Computed values

## NbSe3 (niobium triselenide) in P21/m, No. 11
r2SCAN+rVV10 results
4d orbital population per Nb atom (occupied states): 4.0
4p orbital population per Se atom (occupied states): 4.2
E_F-referenced center of mass of the occupied Se 4p partial DOS: -3.85 eV

## ordered Ba0.5Sr0.5Cu in P-6m2, No. 187
r2SCAN+rVV10 results
bare plasma frequency ω_pl: 2.96 eV
root mean square (RMS) electron velocity on the Fermi surface: 4.45 ×10⁵ m/s
ρ·λ: 28.0 ×10⁻¹⁶ Ω m²
minimum plasma frequency: 2.90 eV
max. plasma freq.: 3.06 eV
electrical resistivity times electron mean free path (ρ·λ) for transport along the best axis: 25.8 ×10⁻¹⁶ Ω m²

## Mo6HfTl8O24 in C2/m, No. 12
r²SCAN results
electron DOS effective mass: 4.9 m₀
300 K effective density of conduction-band states N_C: 2.7e+20 cm⁻³
splitting between the lowest and second-lowest conduction bands: 0.01 eV
valence-band hole effective mass: 4.4 m₀
hole DOS mass m_dh: 4.3 m₀
VB effective density of states at 300 K: 2.3e+20 cm⁻³

## Fe2KCsCl8 in C2/m, No. 12
r2SCAN+U+rVV10 results
average electron effective mass: 49.00 m₀

## NaTmS2O8 in P21/m, No. 11
r2SCAN shifted to the HSE06 gap results
refractive index for 589 nm light polarised parallel to the b-axis: 1.61
principal refractive index at 589 nm (32° from a): 1.62
refractive index at 39° from [001] at a wavelength of 589 nm: 1.67

## AuCu4Ho in F-43m, No. 216
r²SCAN results
absorptive part of the interband relative permittivity at 3 eV: 12
absorptive part of the interband relative permittivity at 5 eV: 7.3

## Rh2CoLa6 in P21/c, No. 14
r²SCAN results
V_zz(Co): 4.03 ×10²¹ V/m²
Co-site field-gradient asymmetry parameter: 0.83
magnitude of the Co quadrupole coupling constant: 41.0 MHz
frequency of the uppermost Co NQR line: 8.13 MHz
V_zz(Rh): -10.7 ×10²¹ V/m²
Rh-site field-gradient asymmetry parameter: 0.07

## In2Te in Cmcm, No. 63
r2SCAN+rVV10 results
ΔE_f: -0.25 eV per atom
observed: In2Te (phase not stated): formation enthalpy -19 kcal/mol (298 K)